thermal ALD of rhodium on Rh(100) from (acetylacetonato)(1,5-cyclooctadiene)rhodium and H<sub>2</sub>O, doses: 10 Pa for 2 s then 100 Pa for 10 s, with 5 s purges, acac: acetylacetonate, cod: 1,5-cyclooctadiene / a mean-field microkinetic model on rev-vdW-DF2 (worse than guessing on published processes) (remark: this model missed its lab check; the model has no sink for the precursor's carbon, so any that stays limits growth; saturation is unsure, as dense layers rebuild the surface; rests on which adsorbates are assumed to crowd each other; the precursor may go on decomposing, so the real window may end far lower; the film may be impure) / onset temperature of the ALD window in a scan from 50 to 400 °C: 250 °C
thermal atomic layer deposition of MoSi<sub>2</sub> from MoBr<sub>4</sub> followed by SiH<sub>3</sub>N(CH<sub>3</sub>)<sub>2</sub> on the Mo/Si-terminated (110) surface of tetragonal MoSi<sub>2</sub>, doses: 10 Pa for 2 s then 100 Pa for 10 s, with 5 s purges / a mean-field microkinetic model on optB88-vdW//rev-vdW-DF2 (worse than guessing on published processes) (remark: this model missed its lab check; growth from the precursor alone may be false; saturation is unsure, as dense layers rebuild the surface) / onset temperature of the ALD window in a scan from 50 to 400 °C: 175 °C / highest temperature of the ALD window, scanned from 50 to 400 °C: 275 °C